Calculated properties

NdPdBi(110)/BeO(11-20)
functional: r2SCAN+rVV10
ideal work of separation (W_sep): 0.636 J m-2
shortest interfacial contact distance: 2.66 Å
interfacial dipole energy: 0.339 eV

TaTe2(20-1)/ScF3(110)
functional: r2SCAN+rVV10
remark: this method failed a lab check: work of separation
ideal work of separation (W_sep): 0.139 J m-2

Fm-3m MgO(100) on P42/mnm GeO2(100)
functional: r2SCAN+rVV10
ideal work of separation (W_sep): 0.840 J m-2
shortest interfacial contact distance: 1.97 Å
interfacial dipole energy: -3.08 eV

ZrOS(100)/Li3TaO4(001)
functional: r2SCAN+rVV10
ideal work of separation (W_sep): 1.73 J m-2
shortest interfacial contact distance: 1.98 Å
interfacial dipole energy: 0.298 eV

W(110)/rock salt-structured NbN(110)
functional: r2SCAN+rVV10
separation work: 4.46 J m-2
work of adhesion (capped at twice the metal surface energy): 4.46 J m-2
θ_c: 81.9 °
vertical distance across the interface: 1.87 Å

CuAl(10-1)/RbHoO2(10-14)
functional: r2SCAN+rVV10
remark: this method failed a lab check: work of separation
ideal work of separation (W_sep): 1.16 J m-2

P6/mmm YCu5(10-10) on R-3m NaErS2(0001)
functional: r2SCAN+rVV10
remark: this method failed a lab check: work of separation
ideal work of separation (W_sep): 0.543 J m-2

Ta2Ni(101)/Cu(100), coincidence cell 2
functional: r2SCAN+rVV10
ideal work of separation (W_sep): 4.12 J m-2
shortest interfacial contact distance: 2.43 Å
contact potential difference (CPD): -0.289 eV

Hf(10-10)/Ag2BaSnS4(010)
functional: r2SCAN+rVV10
remark: this method failed a lab check: work of separation
ideal work of separation (W_sep): 2.76 J m-2

Sb(0001)/orthorhombic perovskite-structured NaTaO3(001)
functional: r2SCAN+rVV10
remark: this method failed a lab check: a work of adhesion's change between two substrates
separation work: 0.300 J m-2
work of adhesion (capped at twice the metal surface energy): 0.295 J m-2
θ_c: 91.0 °

ZnTe(110)/BaO2(110), coincidence cell 2
functional: r2SCAN+rVV10
ideal work of separation (W_sep): 0.236 J m-2
shortest interfacial contact distance: 3.56 Å
interfacial dipole energy: 0.466 eV

ScTe(10-13)/MoP2(010)
functional: r2SCAN+rVV10
ideal work of separation (W_sep): 1.88 J m-2
shortest interfacial contact distance: 2.45 Å
contact potential difference (CPD): -1.60 eV

Fm-3m NiSi2(111) on I-42d MgSiAs2(110)
functional: r2SCAN+rVV10
remark: this method failed a lab check: work of separation
ideal work of separation (W_sep): 1.17 J m-2

P21/c Ba2TiO4(010) on I4/mcm BaTe2(101)
functional: r2SCAN+rVV10
ideal work of separation (W_sep): 0.753 J m-2
shortest interfacial contact distance: 2.53 Å
interfacial dipole energy: -1.61 eV

Ti3AlN(100)/TiC(100)
functional: r2SCAN+rVV10
ideal work of separation (W_sep): 2.88 J m-2
shortest interfacial contact distance: 2.06 Å
contact potential difference (CPD): -0.415 eV

Cu(110)/Sr3SiO5(101), coincidence cell 2
functional: r2SCAN+rVV10
remark: this method failed a lab check: work of separation
ideal work of separation (W_sep): 1.19 J m-2